Simulation summary

Ag2In [No. 166] / MACE-MPA-0 (machine-learned potential) / energy of formation 0.02 eV per atom
Ta2VWC2 [No. 156] / DFT (r2SCAN) / energy of formation -0.52 eV per atom
AgCuSn2 [No. 164] / DFT-PBE / energy of formation 0.00 eV per atom
NaTaAs2 [R-3m] / SevenNet-l3i5 (machine-learned potential) / energy of formation -0.45 eV per atom
Y3AgIr2 [No. 164] / PET-OMAD-S (machine-learned potential) / energy of formation -0.65 eV per atom
TiMoN [No. 109] / DFT-PBEsol / energy of formation -0.96 eV per atom
RhPtCuAl3 [No. 99] / PW91 (remark: doubtful: it includes the strain energy of another functional's geometry) / energy of formation -0.74 eV per atom
Hf2VCN2 [No. 156] / DFT-PBEsol / energy of formation -1.37 eV per atom
In3BP4 [No. 215] / PET-OMAD-S (machine-learned potential) / energy of formation -0.08 eV per atom
PbAl2C2 [No. 164] / DFT (r2SCAN) / energy of formation 0.27 eV per atom
Nb4Al2CN [No. 164] / DFT (r2SCAN) / energy of formation -0.72 eV per atom
Al4PN3 [P-43m] / DFT-PBEsol / energy of formation -0.99 eV per atom
Ti2MoCN2 [I4/mmm] / DFT-PBEsol / energy of formation -1.23 eV per atom
CdMgSSe [No. 156] / PET-OMat-S (machine-learned potential) / energy of formation -0.97 eV per atom
Heusler TiCu2Al / DFT-PBEsol / energy of formation -0.32 eV per atom
YB6 [No. 221] / DFT-PBE / energy of formation -0.40 eV per atom